Ge(100)-(2×1) passivated with one I per dimer atom (two per dimer), etch step Cl2(g) → Cl (on a further I) + Cl (on the site's own Ge), with none of the surface's bonds parted, and I-I formed (the first reaction of Cl2 near the Ge-Ge dimer bond of (*Ge)2(*GeI)GeI), cell area 1.28 nm² by r²SCAN+rVV10 => zero-point vibrational energy correction to the barrier from the adsorbed state 0.00 eV, zero-point energy correction to the transition-state energy, relative to the separated reactants 0.01 eV, ΔZPE of adsorption before reaction 0.01 eV, ΔZPE of reaction (separated reactants → product) 0.01 eV
zinc blende ZnSe, Li substitutional on Zn neighboring an In substitutional on Zn, charge 0, atom: In with 4 Se at 2.55 to 2.60 Å, part of the defect by r²SCAN ΔSCF (remark: such values missed their lab check, which had only other elements) => In 3d binding energy minus that of indium substituting for zinc in charge state +1 -0.37 eV, initial-state In 3d binding-energy shift with respect to the In_Zn defect with charge +1 -0.38 eV, final-state screening term in ΔEB(In 3d) relative to In_Zn(q = +1) 0.01 eV
zinc blende GaP, Rh substitutional on Ga, total spin moment of 1 μB in the +1 charge state and 0 μB in the 0 charge state by DD-r²SCAN (remark: the spin is unsure; a lower electronic state was found; the carrier changes its orbital on the way; such barriers missed their lab check, and real ones can be far lower) => non-radiative hole-capture barrier by Marcus theory, starting from charge state 0 0.11 eV
CHF3 adsorbed on aminated monoclinic HfO2(001), with 3.8 bridging NH2 and 3.8 bridging OH per nm², coverage 0.95 per nm², intact by r²SCAN+rVV10 (remark: not checked against measurements; the surface is metastable, as it has a lower form) => adsorption energy (negative if bound) -0.45 eV
aqueous [Rh(NH2OH)(H2O)5]³⁺, octahedral, singlet, ligand bound by 1 amine N, protonated at O on N; ligand, in any protonation state: hydroxylamine by ωB97M-V/SMD//B3LYP-D4 with no outer waters => Rh–N(amine) Wiberg bond index 0.52, minimum Rh–water Wiberg bond order 0.29, maximum rhodium–water bond order (Wiberg) 0.37
wurtzite AlN (P63mc), Li on Al's site next to Ti on Al's site, charge 0, spin 1/2, about Cs symmetry, nucleus: N with 3 Al at 1.89 Å and 1 Li at 2.34 Å, with the most spin by DD-PBE0 on HSE06 geometries => ¹⁴N isotropic hyperfine coupling constant 20.9 MHz, nitrogen-14 anisotropic hyperfine parameter (A∥ − a)/2 34.8 MHz, ¹⁴N quadrupole coupling constant e²qQ/h 5.46 MHz, Voronoi spin population of the atom 0.744 electrons
the gas-phase dissociation GaH2(hmds) → GaH2 + hmds, hmds: bis(trimethylsilyl)amido by ωB97M-V//ωB97X-D3(BJ) (remark: not checked against measurements) => BDE at 0 K 4.10 eV
Si–H oxidation reaction of SiH3-H with the ClO⁻ ion in aqueous solution, 3 additional explicit water molecules, 1 M etchant, stepwise oxidation by ωB97M-V/SMD//B3LYP-D4 (remark: this method missed its lab check) => complexation free energy at 25 °C (reactant complex minus separated reactants) 36.8 kJ/mol, Gibbs free energy of the intermediate (adduct) relative to the separated reactants at 25 °C 49.7 kJ/mol, ΔG‡_TS2 vs. infinitely separated reactants, H-O formation with Si-H and O-Cl scission, 25 °C 93.8 kJ/mol, G(product complex) − G(separated reactants) at 25 °C -377.0 kJ/mol
a-In-Zn-O (cation ratio In:Zn = 1:5), O atom (bonded to 4 Zn; 3.20 Å from the defect) at an O vacancy (charge +2; the missing O was bonded to 2 In and 2 Zn; nearest metals Zn at 2.0 Å, In at 2.4 Å, Zn at 2.6 Å, In at 2.9 Å and Zn at 3.3 Å) by DFT (r2SCAN) (remark: not checked against measurements; a learned potential made the glass; without the cell's charged background, about 0.2 eV higher per unit of positive charge; with the core hole its sign may differ) => O 1s binding energy shift in the initial-state approximation, relative to the O mean in the pristine film 0.33 eV, change in the atom's initial-state O 1s binding energy on introducing the defect 0.24 eV
loss of H⁺ and H2O from [Co(C2HO4)(H2O)5]²⁺ to give [Co(C2O4)(H2O)4]⁺ in aqueous solution, ligand, in any protonation state: oxalate by ωB97M-V/SMD//B3LYP-D4 with 12 explicit outer waters (remark: this method missed its lab check; the method's mean absolute error on like measurements is 1.6 log units; a structure keeps a stray imaginary mode) => ionisation constant pKa at 25 °C -6.1, ΔG°_rxn(25 °C) -34.6 kJ/mol
O vacancy with 2 N in place of 2 O beside it near the interface of amorphous HfO2 on amorphous In2O3, within non-crystalline HfO2, 0.0 Å from interface no. 1 by hybrid DFT (HSE06) (remark: one site in one model; involves a charge at which two N have bonded as N2 or its anion; the defect moves or rebonds away from this site; includes a wider rearrangement of the stack; an unsure charge correction; its depth differs with its charge; this method missed its lab check) => +6/+5 trap level above the valence band edge of amorphous In2O3 1.61 eV
substitutional F on the S site in a freestanding puckered GeS monolayer by r²SCAN+rVV10 (remark: a lower bound, as the guest's own compounds aren't counted; not checked against measurements) => formation energy of the neutral defect under Ge-rich conditions, with μ_F referenced to F2 gas -1.58 eV, formation energy of the neutral defect under S-rich conditions, with μ_F referenced to F2 gas -1.26 eV
cubic Cu (Fm-3m, cubic), brittle cleavage along a (100) sheet of Si solutes occupying Cu lattice sites, silicon sheet concentration 3.92/nm², equivalent to 1 in every 4 primitive planar cells, neutral supercell, split at an interlayer distance of 1.79 Å by DFT (r2SCAN) => unrelaxed separation energy at an opening displacement of 2.2 Å 3.037 J/m2, unrelaxed cleavage energy at full separation 3.350 J/m2
isolated Na adatom on the bare RuAl(110) surface by r²SCAN+rVV10 (remark: this method missed its lab check on metal adatoms; the program warned about an electronic state; the slab's magnetism may be an artefact) => atomic adsorption energy with respect to the isolated atom (negative means binding) -2.268 eV
Hf(NH3)Cl*-to-Hf(HCl)(NH2)* step over the Hf/N-terminated HfN(100) facet by rev-vdW-DF2 (remark: this method missed its lab check; the path's real top is probably higher; probably too high; only an estimate, as no saddle converged; a reactant or product has no intact minimum) => transition-state energy relative to the adsorbed reactant 1.70 eV
bare NiSi(010), in the setting Pnma, whose b is the shortest axis, O atom (bonded to C and Si, and to Ni of the surface) of intact adsorbed Si(OEt)4, coverage 0.44 per nm² by PBEsol ΔSCF on r²SCAN+rVV10 geometries (remark: not checked against measurements; the thin slab distorts; the surface is metastable, as it has a lower form) => core-level O 1s binding-energy shift (relative to O bonded to C and Si in gaseous Si(OEt)4, after adding the adsorbate-free surface's work function) 0.47 eV